Simulation summary

Q: What does HSE06 on r2SCAN geometries give for a Zn atom (neighbours O at 1.96, 1.99, 2.01 and 2.03 Å; H at 1.79 Å; nearest metal Ga at 3.06 Å; 1.79 Å from the defect) at interstitial H (charge 0; as H on metal; nearest metals Zn at 1.8 Å, Ga at 2.3 Å, Zn at 2.4 Å, Ga at 2.5 Å and Ga at 3.3 Å) in amorphous InGaZnO4 quenched at 270 K/ps (remark: a learned potential made the glass; the structure isn't a minimum in HSE06; the isotropic part lacks core polarization; this form is never the stable one in HSE06)?
A: The isotropic ⁶⁷Zn hyperfine coupling is -7.7 MHz, the principal ⁶⁷Zn hyperfine value (smallest in size) is 9.1 MHz, the principal ⁶⁷Zn hyperfine value (middle in size) is -14.7 MHz and the principal ⁶⁷Zn hyperfine value (largest in size) is -17.5 MHz.